Simulation summary

At the r2SCAN+rVV10 level, orthorhombic LaBi2 (space group Cmce, orthorhombic) shows a magnetic moment per atom of 0.00 Bohr magnetons per atom.

At the DFT (r2SCAN) level, cubic SiTe2 (space group I-43m, cubic) shows a magnetic moment per atom of 0.00 Bohr magnetons per atom.

According to DFT (r2SCAN), hexagonal Mg3MoAs2S2 (space group P63/mmc, hexagonal) has a magnetic moment per atom of 0.00 Bohr magnetons per atom.

At the DFT (r2SCAN) level, tetragonal LiY2MgSn2Bi2 (space group P-4m2, tetragonal) shows a magnetic moment per atom of 0.00 Bohr magnetons per atom.

According to r2SCAN+rVV10, Pd5As2Se8 (space group C2/c) has a magnetic moment per atom of 0.00 Bohr magnetons per atom.

At the r2SCAN+rVV10 level, tetragonal Ba4Pt2Si (space group I-42d, tetragonal) shows a magnetic moment per atom of 0.00 Bohr magnetons per atom.

At the DFT (r2SCAN) level, monoclinic AgScO2 (space group P2/c, monoclinic) shows a magnetic moment per atom of 0.00 Bohr magnetons per atom.

At the DFT (r2SCAN) level, trigonal ScHfTe3 (space group P3m1, trigonal) shows a magnetic moment per atom of 0.00 Bohr magnetons per atom.

At the DFT (r2SCAN) level, tetragonal KScSi (space group P4/nmm, tetragonal) shows a magnetic moment per atom of 0.00 Bohr magnetons per atom.

According to r2SCAN+rVV10, tetragonal LiZnGe2N4 (space group I-4, tetragonal) has a magnetic moment per atom of 0.12 Bohr magnetons per atom.

According to DFT (r2SCAN), rutile-type TeO2 has a magnetic moment per atom of 0.00 Bohr magnetons per atom.

According to DFT (r2SCAN), Y4CuGa12 (space group Im-3m) has a magnetic moment per atom of 0.00 Bohr magnetons per atom.

At the r2SCAN+U level, monoclinic LaCrO4 (space group P21/c, monoclinic) (remark: the magnetic order is undecided) shows a magnetic moment per atom of 0.17 Bohr magnetons per atom.

According to r2SCAN+rVV10, SrLa2Si2O8 (space group R-3m) has a magnetic moment per atom of 0.00 Bohr magnetons per atom.

According to DFT (r2SCAN), orthorhombic ZnIn3SnP5 (space group C222, orthorhombic) has a magnetic moment per atom of 0.00 Bohr magnetons per atom.

At the DFT (r2SCAN) level, cubic LuCoTe (space group F-43m, cubic) shows a magnetic moment per atom of 0.00 Bohr magnetons per atom.